Calculations on an O atom (bonded to 3 In; 3.85 Å from the defect) at interstitial H (charge -1; as a hydroxyl; nearest metals Ga at 2.4 Å, In at 2.6 Å, Ga at 2.8 Å, In at 3.0 Å and In at 3.1 Å) in In-Ga-O in the amorphous phase (In:Ga at. ratio 2:1) with r2SCAN (remark: not checked against measurements; a learned potential made the glass; metals trap two of the electrons, and in HSE06 such forms are almost never as stable as charge +1; without the cell's charged background, about 0.2 eV higher per unit of positive charge; with the core hole its sign may differ) yield an initial-state chemical shift of the O 1s binding energy from its mean in the defect-free film of -0.77 eV and an O 1s binding energy shift without final-state effects, relative to the same atom in the absence of the defect of -0.10 eV.
With r2SCAN, we obtain for an O atom (bonded to 2 In and 2 Ga; 3.94 Å from the defect) at interstitial H (charge +1; as a hydroxyl; nearest metals Ga at 2.5 Å, In at 2.6 Å, Ga at 2.6 Å, Ga at 2.7 Å and In at 2.8 Å) in amorphous In-Ga oxide (In:Ga = 1:1) (remark: not checked against measurements; a learned potential made the glass; includes a lasting rearrangement of the glass; without the cell's charged background, about 0.2 eV higher per unit of positive charge; with the core hole its sign may differ) an initial-state chemical shift of the O 1s binding energy from its mean in the defect-free film of 0.13 eV and an O 1s binding energy shift without final-state effects, relative to the same atom in the absence of the defect of 0.10 eV.
With r2SCAN, we obtain for an O atom (bonded to 3 In and 1 Ga; 3.03 Å from the defect) at an O vacancy (charge +2; the missing O was bonded to 2 In and 1 Ga; nearest metals Ga at 2.1 Å, In at 2.5 Å, In at 2.7 Å, In at 3.1 Å and In at 3.2 Å) in In-Ga-O in the amorphous phase (In:Ga at. ratio 3:1) (remark: not checked against measurements; a learned potential made the glass; without the cell's charged background, about 0.2 eV higher per unit of positive charge; with the core hole its sign may differ) an initial-state chemical shift of the O 1s binding energy from its mean in the defect-free film of 0.40 eV and an O 1s binding energy shift without final-state effects, relative to the same atom in the absence of the defect of 0.18 eV.
With r2SCAN, we obtain for an O atom (bonded to 2 Ga and 1 Zn; 3.72 Å from the defect) at interstitial H (charge +1; as a hydroxyl; nearest metals Zn at 2.3 Å, Zn at 2.4 Å, Zn at 2.5 Å, Ga at 2.8 Å and Zn at 2.8 Å) in amorphous phase of In-Ga-Zn-O with 1:3:6 cation stoichiometry (remark: not checked against measurements; a learned potential made the glass; without the cell's charged background, about 0.2 eV higher per unit of positive charge; with the core hole its sign may differ) an initial-state chemical shift of the O 1s binding energy from its mean in the defect-free film of 0.48 eV and an O 1s binding energy shift without final-state effects, relative to the same atom in the absence of the defect of 0.03 eV.
With r2SCAN, we obtain for an O atom (bonded to 3 Ga; 3.97 Å from the defect) at interstitial H (charge -1; as a hydroxyl; nearest metals Ga at 2.4 Å, Ga at 2.5 Å, Ga at 2.8 Å, Ga at 3.0 Å and Ga at 3.0 Å) in Ga2O3 (amorphous) (remark: not checked against measurements; a learned potential made the glass; metals trap two of the electrons; includes a lasting rearrangement of the glass; without the cell's charged background, about 0.2 eV higher per unit of positive charge; with the core hole its sign may differ) an initial-state chemical shift of the O 1s binding energy from its mean in the defect-free film of 0.58 eV and an O 1s binding energy shift without final-state effects, relative to the same atom in the absence of the defect of -0.01 eV.
With r2SCAN, we obtain for an O atom (bonded to 2 In and 1 Zn; 3.92 Å from the defect) at an O vacancy (charge +2; the missing O was bonded to 3 In and 1 Zn; nearest metals In at 2.2 Å, Zn at 2.2 Å, In at 2.5 Å, In at 2.5 Å and Zn at 3.2 Å) in In-Zn-O in the amorphous phase (In:Zn at. ratio 1:2) (remark: not checked against measurements; a learned potential made the glass; includes a lasting rearrangement of the glass; without the cell's charged background, about 0.2 eV higher per unit of positive charge; with the core hole its sign may differ) an initial-state chemical shift of the O 1s binding energy from its mean in the defect-free film of -0.89 eV and an O 1s binding energy shift without final-state effects, relative to the same atom in the absence of the defect of 0.17 eV.
Calculations on an O atom (bonded to 1 In and 2 Ga; 2.55 Å from the defect) at an O vacancy with one H 2.2 Å away (charge -1; as H on metal; the missing O was bonded to 3 Ga; the metals nearest to the vacant site are Ga at 1.5 Å, Ga at 1.6 Å, Ga at 2.2 Å, In at 3.2 Å and Ga at 3.4 Å) in In-Ga-O in the amorphous phase (In:Ga at. ratio 1:5) with r2SCAN (remark: not checked against measurements; a learned potential made the glass; metals trap two of the electrons, and in HSE06 such forms are almost never as stable as charge +1; without the cell's charged background, about 0.2 eV higher per unit of positive charge; with the core hole its sign may differ) yield an initial-state chemical shift of the O 1s binding energy from its mean in the defect-free film of -0.28 eV and an O 1s binding energy shift without final-state effects, relative to the same atom in the absence of the defect of -0.30 eV.
Calculations on an O atom (bonded to 3 Ga; 3.04 Å from the defect) at interstitial H (charge -1; as H on metal; nearest metals Ga at 1.5 Å, Ga at 2.7 Å, Ga at 2.8 Å, Ga at 3.2 Å and Zn at 3.4 Å) in Ga-Zn-O in the amorphous phase (Ga:Zn at. ratio 5:1) with r2SCAN (remark: not checked against measurements; a learned potential made the glass; usually not the lowest form at this charge; without the cell's charged background, about 0.2 eV higher per unit of positive charge; with the core hole its sign may differ) yield an initial-state chemical shift of the O 1s binding energy from its mean in the defect-free film of 0.45 eV and an O 1s binding energy shift without final-state effects, relative to the same atom in the absence of the defect of -0.20 eV.
Calculations on an O atom (bonded to 1 In, 1 Ga and 1 Zn; 2.78 Å from the defect) at an O vacancy with one H 3.4 Å away (charge -1; as H on metal; the missing O was bonded to 3 In and 1 Ga; the metals nearest to the vacant site are Ga at 1.5 Å, Zn at 1.9 Å, Ga at 2.2 Å, Zn at 3.2 Å and Ga at 3.3 Å) in InGaZnO4 (amorphous) with r2SCAN (remark: not checked against measurements; a learned potential made the glass; metals trap two of the electrons, and in HSE06 such forms are almost never as stable as charge +1; without the cell's charged background, about 0.2 eV higher per unit of positive charge; with the core hole its sign may differ) yield an initial-state chemical shift of the O 1s binding energy from its mean in the defect-free film of -0.45 eV and an O 1s binding energy shift without final-state effects, relative to the same atom in the absence of the defect of -0.12 eV.
With r2SCAN, we obtain for an O atom (bonded to 2 In and 1 Ga; 3.87 Å from the defect) at interstitial H (charge +1; as a hydroxyl; nearest metals In at 2.6 Å, In at 2.6 Å, Ga at 2.6 Å, Ga at 2.7 Å and In at 3.0 Å) in amorphous phase of In-Ga-Zn-O with 3:2:1 cation stoichiometry (remark: not checked against measurements; a learned potential made the glass; without the cell's charged background, about 0.2 eV higher per unit of positive charge; with the core hole its sign may differ) an initial-state chemical shift of the O 1s binding energy from its mean in the defect-free film of -0.58 eV and an O 1s binding energy shift without final-state effects, relative to the same atom in the absence of the defect of 0.22 eV.
With r2SCAN, we obtain for an O atom (bonded to 3 In and 1 Zn; to 2 In and 2 Zn without the defect; 3.26 Å from the defect) at an O vacancy holding two H (charge +2; as one H on metal and a hydroxyl; the missing O was bonded to 3 In and 1 Zn; nearest metals Zn at 1.7 Å, In at 2.0 Å, In at 2.6 Å, In at 3.0 Å and In at 3.6 Å) in amorphous In-Zn oxide (In:Zn = 1:3) (remark: not checked against measurements; a learned potential made the glass; without the cell's charged background, about 0.2 eV higher per unit of positive charge; with the core hole its sign may differ) an initial-state chemical shift of the O 1s binding energy from its mean in the defect-free film of -0.17 eV and an O 1s binding energy shift without final-state effects, relative to the same atom in the absence of the defect of -0.13 eV.
With r2SCAN, we obtain for an O atom (bonded to 1 In, 1 Ga and 2 Zn; 2.76 Å from the defect) at an O vacancy holding one H (charge -1; as H on metal; the missing O was bonded to 2 In and 1 Ga; nearest metals Ga at 2.0 Å, In at 2.4 Å, In at 2.4 Å, Zn at 3.1 Å and Ga at 3.1 Å) in amorphous phase of In-Ga-Zn-O with 2:1:3 cation stoichiometry (remark: not checked against measurements; a learned potential made the glass; it may ionize in a larger cell; metals trap two of the electrons, and in HSE06 such forms are almost never as stable as charge +1; includes a lasting rearrangement of the glass; without the cell's charged background, about 0.2 eV higher per unit of positive charge; with the core hole its sign may differ) an initial-state chemical shift of the O 1s binding energy from its mean in the defect-free film of -0.22 eV and an O 1s binding energy shift without final-state effects, relative to the same atom in the absence of the defect of 0.13 eV.
Calculations on an O atom (bonded to 3 In and 1 Zn; 3.18 Å from the defect) at interstitial H (charge +1; as a hydroxyl; nearest metals Zn at 2.5 Å, Zn at 2.6 Å, Zn at 2.6 Å, In at 2.6 Å and In at 2.8 Å) in In-Zn-O in the amorphous phase (In:Zn at. ratio 1:1) with r2SCAN (remark: not checked against measurements; a learned potential made the glass; without the cell's charged background, about 0.2 eV higher per unit of positive charge; with the core hole its sign may differ) yield an initial-state chemical shift of the O 1s binding energy from its mean in the defect-free film of 0.30 eV and an O 1s binding energy shift without final-state effects, relative to the same atom in the absence of the defect of -0.05 eV.
With r2SCAN, we obtain for an O atom (neighbours In at 2.05 Å (which has 5 O), In at 2.16 Å (5 O), Zn at 2.16 Å (5 O), Zn at 2.30 Å (4 O); 2.85 Å from the defect) at an O vacancy holding one H (charge +1; as H on metal; the missing O was bonded to 2 In and 1 Zn; nearest metals Zn at 1.9 Å, In at 2.2 Å, In at 2.5 Å, Zn at 3.2 Å and In at 3.2 Å) in amorphous In-Zn oxide (In:Zn = 5:1) (remark: not checked against measurements; a learned potential made the glass; without the cell's charged background, about 0.2 eV higher per unit of positive charge; with the core hole its sign may differ) an initial-state chemical shift of the O 1s binding energy from its mean in the defect-free film of 0.06 eV and an O 1s binding energy shift without final-state effects, relative to the same atom in the absence of the defect of 0.38 eV.
Calculations on an O atom (bonded to 1 In and 2 Ga; 2.97 Å from the defect) at interstitial H (charge +1; as a hydroxyl; nearest metals Ga at 2.4 Å, Ga at 2.4 Å, Ga at 3.0 Å, Ga at 3.1 Å and In at 3.4 Å) in amorphous In-Ga oxide (In:Ga = 1:2) with r2SCAN (remark: not checked against measurements; a learned potential made the glass; without the cell's charged background, about 0.2 eV higher per unit of positive charge; with the core hole its sign may differ) yield an initial-state chemical shift of the O 1s binding energy from its mean in the defect-free film of 0.55 eV and an O 1s binding energy shift without final-state effects, relative to the same atom in the absence of the defect of 0.16 eV.
Calculations on an O atom (bonded to 1 In and 3 Zn; 3.16 Å from the defect) at an O vacancy (charge 0; the missing O was bonded to 1 In and 3 Zn; nearest metals Zn at 1.7 Å, Zn at 1.9 Å, Zn at 2.0 Å, In at 2.6 Å and Zn at 3.1 Å) in amorphous In-Zn oxide (In:Zn = 1:5) with r2SCAN (remark: not checked against measurements; a learned potential made the glass; it may ionize in a larger cell; with the core hole its sign may differ) yield an initial-state chemical shift of the O 1s binding energy from its mean in the defect-free film of 0.43 eV and an O 1s binding energy shift without final-state effects, relative to the same atom in the absence of the defect of 0.20 eV.